First-principles data

[r²SCAN] Cs1 F5 Fr1 Rh1 (space group Pmmm) (remark: doubtful: the cell and its end members may not have kept one structure): excess enthalpy over a mechanical mixture of P4/mmm Fr2RhF5 and P4/mmm Cs2RhF5 = -0.051 meV/atom